| Formula | Symmetry | Case | Theory | Remark | Result | lab value |
|---|---|---|---|---|---|---|
| Nb₃Ru | Cmcm | (0 0 1)-oriented surface, slab thickness = 9.0 Å | DFT (r2SCAN) | - | D(E) averaged from about 0.2 eV below to about 0.2 eV above EF 0.920 states/eV per atom | - |
| Rb₂Na₂ThO₄ | C2/m | neutral point defect V_O (3-fold site), 27-site supercell, all Δμ = 0 relative to the elemental phases | MACE-MPA-0+D3(BJ) (machine-learned potential) | - | E_f 5.5 eV | - |
| Ti₂Pt₃Zn₂ | R3̄m | (0001)-oriented surface, slab thickness = 13.2 Å | hybrid DFT (HSE06) | doubtful: it includes the strain energy of another functional's geometry | surface energy per unit area 0.9 J m-2 | - |
| YbOCl | C2/m | - | r2SCAN+D3(BJ) | 4f levels left out | calculated E_gap 5.1 eV | - |
| Pd₈SeS | P4̄ | - | hybrid DFT (HSE06) | doubtful: it includes the strain energy of another functional's geometry | ΔE_mix vs. P4̄21c Pd₄Se and P4̄21c Pd₄S 1.396 meV/atom | - |
| SrLa₂Sn₂ | P4/mbm | (1 0 0)-oriented surface, slab thickness = 4.5 Å | hybrid DFT (HSE06) | - | calculated E_gap 0.0 eV | - |
| GdNbO₄ | C2/c | (0 1 0)-oriented surface, slab thickness = 11.0 Å | hybrid DFT (HSE06) | - | largest single-site spin moment (m_max) 6.937 μ_B | - |
| Mg₂Au₃Ag₄ | C2/m | - | DFT-LDA | - | cell volume per atom 16 A^3/atom | - |
| C15 TiCo₂ | Fd3̄m | point defect Nb_Ti, 1/8 substitution | optB88-vdW | doubtful: it includes the strain energy of another functional's geometry | substitution energy E_sub 0.5 eV | - |
| UIr₂Ge₂ | P4/nmm | - | DFT (PBEsol) | not the ground state | calculated E_gap 0.0 eV | - |
| BaAu₂ | I4₁/amd | (1 0 0)-oriented surface, slab thickness = 8.9 Å | DFT (PBEsol) | - | surface energy per unit area 0.7 J m-2 | - |
| MgY₂Te₄ | C2/m | - | SCAN+rVV10 | doubtful: it includes the strain energy of another functional's geometry | formation energy per atom -1.4 eV/atom | - |
| Ba₂Ag₂NiO₂Se₂ | I4/mmm | point defect Sb_Se, 1/8 substitution | r2SCAN+rVV10 | - | D(E) averaged from about 0.4 eV below to about 0.4 eV above EF 0.249 states/eV per atom; spin polarization around the Fermi energy -34.42 %; largest single-site spin moment (m_max) 1.573 μ_B | - |
| Si₂Se | - | two-dimensional (2D) nanosheet | SG4 | - | electron affinity χ 4.5 eV | - |
| chalcopyrite MgGeAs₂ | - | point defect Ti_Mg, 1/8 substitution | evGW@r2SCAN | - | calculated E_LUMO − E_HOMO 0.392 eV | - |
| La₅Ir₂Sn | Fmmm | point defect Bi_Sn, 1/4 substitution | vdW-DF-cx | doubtful: it includes the strain energy of another functional's geometry | substitution energy E_sub -0.3 eV | - |
| CuV2F12 | P-1 | - | r2SCAN+D3(BJ) | - | net magnetic moment μ 0.1 μ_B/atom | - |
| Ru3Ir2Cu2Al3 | P-1 | - | BEEF-vdW | - | D(E) averaged from about 0.4 eV below to about 0.4 eV above EF 0.908 states/eV per atom | - |
| corundum-type V₂O₃ | R3̄c | - | AM05 | - | D(E) averaged from about 0.4 eV below to about 0.4 eV above EF 0.828 states/eV per atom; spin polarization around the Fermi energy 48.80 %; largest single-site spin moment (m_max) 1.226 μ_B | ordered moment 1.2 μB (for V) |
| α-PbO | - | point defect Ru_Pb, 1/16 substitution | HISS | doubtful | calculated largest eigenvalue gap in the neighborhood of the Fermi level 1.488 eV | undoped PbO (α-PbO litharge, tetragonal, P4/nmm): band gap 1.92 eV |
| FeNiSe₄ | P2₁/c | - | PBEsol+DMFT | - | largest paramagnetic-state d-shell local moment at long times 0.335 μ_B; instantaneous d-shell moment (maximum over sites) 1.614 μ_B; m*/m_band 1.504 | - |
| Zr₂TiS₃Se₃ | - | two-dimensional (2D) nanosheet | HISS | - | electron affinity χ 5.2 eV | - |
| Mo₃MnGa₂C₂ | P3m1 | (112̄0)-oriented surface, slab thickness = 7.5 Å | DFT (r2SCAN) | - | surface energy per unit area 2.1 J m-2 | - |
| TiRh2Si | I4/mmm | (100) surface, 7.8 Å film | TM | doubtful: it includes the strain energy of another functional's geometry | surface energy per unit area 2.7 J m-2 | - |
| Cs₂InCl₅ | I4mm | - | evGW0@r2SCAN | - | calculated largest eigenvalue gap in the neighborhood of the Fermi level 6.799 eV; calculated E_LUMO − E_HOMO 6.799 eV | - |
| AuAg₂ | I4/mmm | neutral point defect V_Au, Au-rich environment, 27 atoms per supercell | r2SCAN+SOC | doubtful: it includes the strain energy of another functional's geometry | E_f 0.8 eV | - |
| CsPbInBrCl₅ | P1 | - | DFT (PBEsol) | doubtful | harmonic mean of the directional hole effective masses 6.695 m_0 | - |
| BaAgHgGa₃ | P6₃/mmc | - | DFT (PBEsol) | doubtful | ΔE_mix vs. P6/mmm BaAg₂Ga₃ and P6/mmm BaHg₂Ga₃ 0.380 meV/atom | - |
| BaScP₂O₈ | P3̄m1 | neutral point defect Liᵢ, 36 atoms per supercell | TM | - | D(E) averaged from about 0.4 eV below to about 0.4 eV above EF 0.633 states/eV per atom | - |
| Ge₇Si₃ | Cm | point defect P_Si (site 1 of 3), 1/9 substitution | DFT (r2SCAN) | - | calculated largest eigenvalue gap in the neighborhood of the Fermi level 0.601 eV; calculated E_LUMO − E_HOMO 0.000 eV | - |
| half-Heusler LiMgN | - | (1 1 0)-oriented surface, slab thickness = 5.3 Å | MACE-MPA-0 (machine-learned potential) | - | surface energy per unit area 1.3 J m-2 | - |
| orthorhombic BaVS₃ | - | (1 1 0)-oriented surface, slab thickness = 17.2 Å | HISS | doubtful: it includes the strain energy of another functional's geometry | surface energy per unit area 0.3 J m-2 | - |